First-principles data

the reaction CHCOH* → CCOH* + H* on Ru(10-11); rev-vdW-DF2; length of the breaking C-H bond in the transition state 1.52 angstrom; TS imaginary mode frequency with a frozen slab (absolute value) 846 cm-1; q_Bader(ads) at the TS -0.60 e; ZPE(TS) − ZPE(reactant state) -0.14 eV
CHC(CF3)O* dissociation to CC(CF3)O* + H* at the (111) surface of iridium; RPBE//rev-vdW-DF2; intrinsic activation energy of the surface step, from the adsorbed reactant 0.85 eV
Co at the Ru(0001)/bcc Ta(110) coincidence interface, substituting on the most compressed Ru site, one solute atom per 0.76 nm², matched at 6:5 surface cells, rotated by 19.5°, Ta strained by 0.2% and -1.8%; r2SCAN (remark: not checked against measurements; an idealized interface, with no sites tried inside the Ta); E_seg vs. substitutional solute in bulk Ru (E_seg < 0: segregation favored) -0.07 eV
amorphous InGaZnO4 (cooled at 270 K/ps), Ga atom (bonded to 4 O; to 5 O without the defect; 2.07 Å from the defect) at an O vacancy (charge +2; the missing O was bonded to 2 Ga and 1 Zn; nearest metals Ga at 2.1 Å, Ga at 2.7 Å, Zn at 2.7 Å, Ga at 3.4 Å and Zn at 3.9 Å); r2SCAN (remark: such values missed their lab check; a learned potential made the glass); quadrupole interaction constant C_Q of the ⁷¹Ga nucleus 10.4 MHz; asymmetry parameter η of the electric field gradient tensor 0.81
atomic H adsorbed on Si-terminated CoSi2(111) precovered with 13.5 Si per nm², supercell area of 1.12 nm²; rev-vdW-DF2; nearest surface Si distance from adsorbate H 1.50 angstrom
second transition state in the aqueous cleavage of the Ge-H bond of GeF3-H by F⁻, 3 further explicit waters, etchant at 1 mol/L, associative path; at this point: Ge-F forms, Ge-H breaks and 3 H transfers; B3LYP-D4/C-PCM; Ge–H distance to the leaving group 1.773 angstrom; magnitude of the unstable-mode frequency 552 cm-1; incipient Ge–F bond length 1.860 angstrom; forming bond–leaving group bond angle 86 deg
the gas-phase dissociative electron attachment e⁻ + P(SH) → P + SH⁻; CCSD(T)//ωB97X-D3(BJ) (remark: not checked against measurements; a ground state's spin is unsure); reaction threshold energy from thermochemistry at 0 K 0.34 eV
gaseous Si(allyl)(OMe)3⁺, doublet, rearranged, cation of: (allyl)trimethoxysilane; ωB97X-D3(BJ); stockholder (Hirshfeld) charge on Si 0.58 e; net Hirshfeld spin population at the Si site 0.07
Ta2N in P-31m, Co migration by the interstitial mechanism; PBEsol on r2SCAN geometries (remark: not checked against measurements); Em in the (001) plane 1.92 eV; Em (3D) 2.64 eV; dissolution energy of Co at the rate-limiting saddle point (reference: bulk cobalt) 5.39 eV
Ca/Zr co-substituted wurtzite GaN with cation-site fractions of 8.33% Ca and 8.33% Zr, film orientation (0001), -2% biaxial strain, single quasi-random Ga40Ca4Zr4N48 supercell, mono-domain; LDA (remark: not checked against measurements); piezoelectric coefficient e33 0.80 C/m²; piezoelectric coefficient e31 -0.64 C/m²; piezoelectric coefficient e15 -0.47 C/m²; piezoelectric stress constant e31,f of a clamped thin film -0.93 C/m²
amorphous SiO2 with 4.1 OH/nm², Mo(C6H6)2 adsorbed on a full inhibitor layer of bis(dimethylamino)dimethylsilane (bound by SiMe2(NMe2)2 + H* → SiC4H12N* + C2H7N; 2.1 per nm²), 1.45 nm² surface unit cell, gas-phase pressure of 10 Pa; transition-state theory on rev-vdW-DF2//r2SCAN+rVV10 (remark: not checked against measurements; a structure isn't fully relaxed; one patch of a glass that a learned potential made; the slab has a lower form; with estimated vibrations); log10 of the equilibrium site occupancy (fraction of sites) by the intact molecule at 250 °C, neglecting reactions -6.8
Si, point defect Ni_{i}, neutral charge state; r2SCAN (remark: rough, as an atom is too loosely held to be harmonic); Ni–Si bond-stretching force constant (3 nearest Si neighbours) 4.4 eV/Å²; k_stretch(Ni–Si) for the 4th–6th nearest Si 3.3 eV/Å²